First-principles data

| compound | symmetry | case | functional | remark | result |
|---|---|---|---|---|---|
| Pb₂K₂AsSb | P3m1 | - | DFT-r2SCAN | - | hole mass (harmonic mean over directions) 0.402 m_e |
| CoCl3 | C2/m | sheet, 1 layer | r2SCAN+rVV10 | - | hole mass (harmonic mean over directions) 4.004 m_e |
| MgCd2S2Te | P3m1 | - | DFT-r2SCAN | - | hole mass (harmonic mean over directions) 0.318 m_e |
| AlGa₃BAs₅ | Imm2 | - | DFT-r2SCAN | - | hole mass (harmonic mean over directions) 0.168 m_e |
| stannite CdCu₂GeS₄ | - | - | DFT-r2SCAN | - | hole mass (harmonic mean over directions) 0.361 m_e; median energy of the optical transitions 4.834 eV |
| ordered Ba₀.₅Sr₀.₅Te | R3m | - | DFT (LDA) | - | hole mass (harmonic mean over directions) 0.341 m_e |
| CdNaRbTe₂ | Cccm | - | DFT-PBEsol | - | hole mass (harmonic mean over directions) 0.391 m_e; shear modulus (Hill average) 6.52 GPa; Young's modulus (Hill average) 17.17 GPa; Poisson's ratio (Hill average) 0.318; longitudinal speed of sound in a polycrystal 2.313 km/s; transverse speed of sound in a polycrystal 1.196 km/s |
| GaInSe₃ | Cc | - | DFT-r2SCAN | - | hole mass (harmonic mean over directions) 0.388 m_e; shear modulus (Hill average) 16.77 GPa; Young's modulus (Hill average) 42.36 GPa; Poisson's ratio (Hill average) 0.263; longitudinal speed of sound in a polycrystal 3.201 km/s; transverse speed of sound in a polycrystal 1.816 km/s |
| SrBiSe2F | P4/nmm | sheet, 2 layers | r2SCAN+D3(BJ) | - | hole mass (harmonic mean over directions) 0.100 m_e |
| In₄Ag₄Se₃S₅ | P1 | - | DFT-PBEsol | doubtful: the gap is so narrow that the bands may be inverted | hole mass (harmonic mean over directions) 0.133 m_e |
| Bi₂Ca₄SrO₂ | Pmm2 | - | DFT-r2SCAN | - | hole mass (harmonic mean over directions) 0.218 m_e; shear modulus (Hill average) 32.84 GPa; Young's modulus (Hill average) 81.63 GPa; energy of mixing from Sr5Bi2O2 and Ca5Bi2O2 in the P4/mmm structure 10.64 meV/atom; Poisson's ratio (Hill average) 0.243; longitudinal speed of sound in a polycrystal 4.352 km/s |
| Zn₂SiGeP₃Sb | P1 | - | DFT-PBEsol | - | hole mass (harmonic mean over directions) 0.201 m_e; shear modulus (Hill average) 45.33 GPa; Young's modulus (Hill average) 113.6 GPa; highest zone-centre vibration of the computed cell 455.9 cm⁻¹; energy of mixing from Zn2Si2P3Sb and Zn2Ge2P3Sb in the C2 structure -0.044 meV/atom; Poisson's ratio (Hill average) 0.253 |
| Sn₆B₃O₉Br₂Cl | R3 | - | MGGAC | - | hole mass (harmonic mean over directions) 1.002 m_e |
| SnC7 | P-43m | - | r2SCAN-L | - | hole mass (harmonic mean over directions) 0.371 m_e; energy of mixing from Sn and C in the Fd-3m structure 1298 meV/atom |
| Zn₂Mg₂SSeTe₂ | P4̄ | - | DFT-PBEsol | - | hole mass (harmonic mean over directions) 0.427 m_e |
| FrAgS | Cmcm | - | DFT-HSE06 | - | hole mass (harmonic mean over directions) 1.037 m_e |